First-principles data

Compound & Symmetry & Theory & Remark & ΔE_mix vs. Pm Y4O3S3 and Pm Lu4O3S3 [meV per atom] \\
\hline
Y2Lu2O3S3 & Pm & RPBE & doubtful: it includes the strain energy of another functional's geometry & 4.177 \\